When wurtzite Al0.75Sc0.25N with Ga on 50% of the cation sites (stress-free, one quasi-random Ga24Sc12Al12N48 cell, uniform polarization reversal through the layered hexagonal structure) is calculated with r²SCAN+rVV10, the P_s = ΔP/2 along the c axis is 121.0 μC cm⁻², the mean anion displacement relative to the cations is 1.183 Å and the effective anion charge averaged over the switching path is -3.00 e.